First-principles data

a-HfO2 with an OH site density of 6.7 sites/nm², ZrCl4 adsorbed on a full inhibitor layer of butanethiol (bound by BuSH + OH* → C4H9S* + H2O; 3.3 per nm²), 1.19 nm² cell, gas at 10 Pa
functional: transition-state theory on ωB97M-V//r2SCAN+rVV10
remark: not checked against measurements; one patch of a glass that a learned potential made; with estimated vibrations
log10(equilibrium coverage) of the molecularly adsorbed species at 250 °C, as a fraction of sites and with reactions neglected: 0.0

TiN(100) (clean surface), reaction MoCl5 → MoCl4* + Cl* at a full inhibitor layer of butanoic acid (bound by nPrCOOH → C4H7O2* + ½ H2; 5.6 per nm²), 1.78 nm² cell
functional: r2SCAN+rVV10
remark: not checked against measurements; an unconfirmed saddle
TS energy relative to separated reactants: 0.50 eV
inhibitor-induced shift in transition-state energy (inhibited minus uninhibited surface, each at its best site): 6.13 eV